Calculated properties

Formula & Symmetry & System & Method & Remark & Result \\
\hline
CaBi₂O₆ & No. 162 & -0.5% equibiaxial strain in (0001) & BLYP+D3(BJ) & doubtful: it relaxed to a cell whose proportions differ from the given one's by over 8% & energy relative to the unstrained cell 0.438 meV/atom; mean in-plane stress, positive in tension -0.942 GPa \\
alpha-Ga₂O₃ & No. 167 & +1% equibiaxial strain in (10-10) & GFN1-xTB (tight binding) & - & energy relative to the unstrained cell 1.009 meV/atom; mean in-plane stress, positive in tension 1.369 GPa \\
Bi₆WO₁₂ & No. 148 & shear strain of +3% between the [1-100] and [11-20] directions & DFT (PBEsol) & - & energy relative to the unstrained cell 1.308 meV/atom; shear stress 0.917 GPa \\
GaAlBAs3 & P3m1 & +3% biaxial strain in the (0001) plane, other dimensions held & SevenNet-0 (machine-learned potential) & - & energy relative to the unstrained cell 16.50 meV/atom; mean in-plane stress, positive in tension 4.194 GPa \\
CuSc₂O & No. 160 & -1.5% equibiaxial strain in (0001) & SevenNet-0 (machine-learned potential) & - & energy relative to the unstrained cell 3.685 meV/atom; mean in-plane stress, positive in tension -3.081 GPa \\
3R-WS₂ & - & +4.5% equibiaxial strain in (0001) & PET-OMat-S+D3(BJ) (machine-learned potential) & - & energy relative to the unstrained cell 56.05 meV/atom; mean in-plane stress, positive in tension 10.91 GPa \\
Y₂SSe₂ & No. 71 & +1.5% equibiaxial strain in (100) & WC & - & energy relative to the unstrained cell 4.043 meV/atom; mean in-plane stress, positive in tension 1.739 GPa \\
PdCu₄ & No. 87 & uniaxial [001] strain of +1.5% & MEAM (force field) & - & energy relative to the unstrained cell 0.651 meV/atom; uniaxial stress, positive in tension 1.190 GPa \\
InAl₂PAs₂ & No. 156 & uniaxial [0001] strain of +1% & PET-MAD-S 1.6 (machine-learned potential) & - & energy relative to the unstrained cell 0.887 meV/atom; uniaxial stress, positive in tension 1.205 GPa \\
PdNi2Ga & P4/mmm & -0.8% biaxial strain in the (110) plane & PET-OMat-S (machine-learned potential) & - & energy relative to the unstrained cell 1.426 meV/atom; mean in-plane stress, positive in tension -2.244 GPa \\
AgInGeSe₄ & No. 82 & uniaxial [001] strain of +1.5% & DFT (r2SCAN) & - & energy relative to the unstrained cell 0.510 meV/atom; uniaxial stress, positive in tension 0.416 GPa \\
AlBP2 & R3m & -1% uniaxial strain along [0001] & DFT (PBEsol) & - & energy relative to the unstrained cell 1.301 meV/atom; uniaxial stress, positive in tension -2.621 GPa \\